First-principles data

HSE06 on r2SCAN geometries predicts that a Zn atom (bonded to 4 O at 1.91 to 2.07 Å) (the higher in coupling of 2 such) in amorphous In-Zn-O with In:Zn = 1:1 (defect-free, quenched sample 4) (remark: such values missed their lab check; a learned potential made the glass) has a C_Q (e²qQ/h) of ⁶⁷Zn of 21.2 MHz.
LAK on r2SCAN geometries gives a Zn atom (neighbours O at 1.93, 1.98, 2.07 and 2.14 Å; nearest metal Ga at 3.06 Å; 2.06 Å from the defect) at an O vacancy (charge +2; the missing O was bonded to 1 Ga and 3 Zn; nearest metals Zn at 2.1 Å, Zn at 2.1 Å, Ga at 2.1 Å, Zn at 2.3 Å and Ga at 3.1 Å) in non-crystalline InGaZnO4 (remark: such values missed their lab check; a learned potential made the glass) a C_Q (e²qQ/h) of ⁶⁷Zn of -14.9 MHz and a ηQ of 0.85.
LAK on r2SCAN geometries gives a Zn atom (with a share of the trapped electrons; neighbours O at 1.96, 2.05 and 2.18 Å; nearest metal Zn at 2.57 Å; 1.5 Å from the defect) at an O vacancy (charge 0; the missing O was bonded to 1 In and 3 Zn; nearest metals Zn at 1.5 Å, Zn at 1.7 Å, In at 1.9 Å, Zn at 2.5 Å and Zn at 3.6 Å) in amorphous In-Ga-Zn oxide (In:Ga:Zn = 1:1:4) (remark: such values missed their lab check; a learned potential made the glass) a C_Q (e²qQ/h) of ⁶⁷Zn of 29.2 MHz and a ηQ of 0.59.
HSE06 on r2SCAN geometries gives a Zn atom (bonded to 4 O; to 5 O without the defect; 3.49 Å from the defect) at interstitial H (charge -1; as H on metal; nearest metals Zn at 1.6 Å, In at 2.1 Å, Ga at 2.7 Å, Zn at 2.8 Å and In at 3.2 Å) in amorphous In-Ga-Zn oxide (In:Ga:Zn = 2:1:1) (remark: such values missed their lab check; a learned potential made the glass; usually not the lowest form at this charge) a C_Q (e²qQ/h) of ⁶⁷Zn of -19.8 MHz.
r²SCAN gives a Zn atom (bonded to 4 O; 2.97 Å from the defect) at an O vacancy holding one H (charge +1; as H on metal; the missing O was bonded to 1 In, 1 Ga and 2 Zn; nearest metals Ga at 1.8 Å, Zn at 2.0 Å, In at 2.1 Å, Zn at 2.7 Å and Zn at 3.0 Å) in amorphous In-Ga-Zn oxide (In:Ga:Zn = 5:1:6) (remark: such values missed their lab check; a learned potential made the glass) a C_Q (e²qQ/h) of ⁶⁷Zn of 22.0 MHz and a ηQ of 0.50.
r²SCAN predicts that a Zn atom (bonded to 5 O; 3.81 Å from the defect) at an O vacancy holding one H (charge -1; as H on metal; the missing O was bonded to 2 Ga and 1 Zn; nearest metals Ga at 1.8 Å, Zn at 2.0 Å, Ga at 2.4 Å, Zn at 2.5 Å and Zn at 3.1 Å) in amorphous mixed oxide of indium, gallium and zinc in the atomic proportions 1:3:6 (remark: such values missed their lab check; a learned potential made the glass; it may ionize in a larger cell; metals trap two of the electrons, and in HSE06 such forms are almost never as stable as charge +1) has a C_Q (e²qQ/h) of ⁶⁷Zn of 20.1 MHz and a ηQ of 0.80.
LAK on r2SCAN geometries predicts that a Zn atom (bonded to 4 O; 2.90 Å from the defect) at interstitial H (charge -1; as a hydroxyl; nearest metals Ga at 2.4 Å, Ga at 2.4 Å, Zn at 2.9 Å, Ga at 2.9 Å and Ga at 3.3 Å) in amorphous Ga-Zn-O with Ga:Zn = 5:1 (remark: such values missed their lab check; a learned potential made the glass; metals trap two of the electrons, and in HSE06 such forms are almost never as stable as charge +1; the sign means little, as η is near 1) has a C_Q (e²qQ/h) of ⁶⁷Zn of 8.0 MHz.
LAK on r2SCAN geometries predicts that a Zn atom (bonded to 4 O; 2.96 Å from the defect) at an O vacancy holding two H (charge +2; as one H on metal and a hydroxyl; the missing O was bonded to 2 In and 2 Zn; nearest metals In at 2.2 Å, In at 2.6 Å, Zn at 2.7 Å, Zn at 3.0 Å and In at 3.8 Å) in amorphous mixed oxide of indium, gallium and zinc in the atomic proportions 2:1:2 (remark: such values missed their lab check; a learned potential made the glass; the structure isn't a minimum in HSE06) has a C_Q (e²qQ/h) of ⁶⁷Zn of 26.3 MHz.
r2SCAN with semicore states gives a Zn atom (bonded to 4 O at 1.94 to 2.07 Å) in amorphous In-Ga-Zn oxide (In:Ga:Zn = 1:3:2) (defect-free, quenched sample 1) (remark: such values missed their lab check; a learned potential made the glass) a C_Q (e²qQ/h) of ⁶⁷Zn of 24.0 MHz.
r²SCAN predicts that a Zn atom (bonded to 4 O; 3.19 Å from the defect) at an O vacancy (charge +2; the missing O was bonded to 1 In and 3 Zn; nearest metals Zn at 1.7 Å, In at 2.0 Å, Zn at 2.6 Å, Zn at 3.1 Å and Zn at 3.2 Å) in amorphous In-Zn-O with In:Zn = 1:3 (remark: such values missed their lab check; a learned potential made the glass) has a C_Q (e²qQ/h) of ⁶⁷Zn of 22.1 MHz and a ηQ of 0.20.
LAK on r2SCAN geometries gives a Zn atom (bonded to 5 O; 3.52 Å from the defect) at an O vacancy holding one H (charge +1; as H on metal; the missing O was bonded to 2 In and 2 Zn; nearest metals Zn at 1.9 Å, In at 2.1 Å, In at 2.5 Å, Zn at 3.0 Å and Ga at 3.4 Å) in amorphous mixed oxide of indium, gallium and zinc in the atomic proportions 1:1:2 (remark: such values missed their lab check; a learned potential made the glass) a C_Q (e²qQ/h) of ⁶⁷Zn of 14.8 MHz.
LAK on r2SCAN geometries predicts that a Zn atom (bonded to 4 O; 3.47 Å from the defect) at an O vacancy (charge 0; the missing O was bonded to 1 In, 2 Ga and 1 Zn; nearest metals Ga at 1.6 Å, In at 1.6 Å, Zn at 1.9 Å, Ga at 3.2 Å and Ga at 3.2 Å) in amorphous mixed oxide of indium, gallium and zinc in the atomic proportions 1:2:1 (remark: such values missed their lab check; a learned potential made the glass; includes a lasting rearrangement of the glass) has a C_Q (e²qQ/h) of ⁶⁷Zn of 18.7 MHz.
HSE06 on r2SCAN geometries predicts that a Zn atom (bonded to 4 O at 1.89 to 2.04 Å) in amorphous In-Zn-O with In:Zn = 1:5 (defect-free, quenched sample 2) (remark: such values missed their lab check; a learned potential made the glass) has a C_Q (e²qQ/h) of ⁶⁷Zn of -21.2 MHz.
HSE06 on r2SCAN geometries gives a Zn atom (bonded to 4 O; 2.61 Å from the defect) at an O vacancy holding two H (charge 0; as two H on metals; the missing O was bonded to 2 In and 2 Ga; nearest metals Ga at 1.7 Å, Ga at 2.2 Å, In at 2.4 Å, In at 2.4 Å and Zn at 3.6 Å) in amorphous In-Ga-Zn oxide (In:Ga:Zn = 4:2:3) (remark: such values missed their lab check; a learned potential made the glass) a C_Q (e²qQ/h) of ⁶⁷Zn of -22.1 MHz.
r²SCAN gives a Zn atom (bonded to 5 O at 1.94 to 2.19 Å) in amorphous Ga-Zn-O with Ga:Zn = 1:1 (defect-free, quenched sample 2) (remark: such values missed their lab check; a learned potential made the glass) a C_Q (e²qQ/h) of ⁶⁷Zn of 9.1 MHz and a ηQ of 0.42.
r²SCAN gives a Zn atom (bonded to 4 O at 1.92 to 2.05 Å) (the lower in coupling of 2 such) in amorphous Ga-Zn oxide (Ga:Zn = 1:2) (defect-free, quenched sample 2) (remark: such values missed their lab check; a learned potential made the glass) a C_Q (e²qQ/h) of ⁶⁷Zn of -19.9 MHz and a ηQ of 0.67.
LAK on r2SCAN geometries predicts that a Zn atom (bonded to 4 O at 1.86 to 2.10 Å) in amorphous mixed oxide of indium, gallium and zinc in the atomic proportions 5:1:3 (defect-free, quenched sample 4) (remark: such values missed their lab check; a learned potential made the glass) has a C_Q (e²qQ/h) of ⁶⁷Zn of -28.4 MHz.
r²SCAN predicts that a Zn atom (bonded to 4 O; 3.28 Å from the defect) at an O vacancy (charge +2; the missing O was bonded to 1 In and 3 Zn; nearest metals In at 2.3 Å, Zn at 2.4 Å, Zn at 2.5 Å, Zn at 2.7 Å and Zn at 3.3 Å) in amorphous In-Zn oxide (In:Zn = 1:2) (remark: such values missed their lab check; a learned potential made the glass) has a C_Q (e²qQ/h) of ⁶⁷Zn of 9.4 MHz and a ηQ of 0.76.